Simulation summary

r²SCAN predicts that LuOCl in P4/nmm has an ion-clamped dielectric constant of 3.78, a min. optical phonon freq. (Γ point) of 77 1/cm, a highest optical phonon frequency for q → 0 including the nonanalytic term of 608 1/cm and a smallest principal static dielectric constant of 6.76.

r²SCAN predicts that RbICl in I4/mmm has an ion-clamped dielectric constant of 3.24.

r²SCAN gives LiBaP in P6₃/mmc an ion-clamped dielectric constant of 7.47.

r²SCAN predicts that Sr₂(S₂O₇)(SO₄) in P1 has an ion-clamped dielectric constant of 2.43.

r²SCAN predicts that Rb₂P₃ in Fmmm has an ion-clamped dielectric constant of 4.43.

r²SCAN predicts that CuC₄N₃ in Ima2 has an ion-clamped dielectric constant of 3.90, a min. optical phonon freq. (Γ point) of 56 1/cm and a highest optical phonon frequency for q → 0 including the nonanalytic term of 2291 1/cm.

r²SCAN predicts that LiScSe₂ in I4₁/amd has an ion-clamped dielectric constant of 7.75, a min. optical phonon freq. of 83 1/cm, a highest optical phonon frequency for q → 0 including the nonanalytic term of 332 1/cm, a greatest of the three principal refractive indices of 2.81 and a largest principal value of Z*(Sc) of 4.58 e.

r²SCAN predicts that CsLi2Re3O12 in R-3c has an ion-clamped dielectric constant of 2.49, a min. optical phonon freq. (Γ point) of -37 1/cm and a highest optical phonon frequency for q → 0 including the nonanalytic term of 1016 1/cm.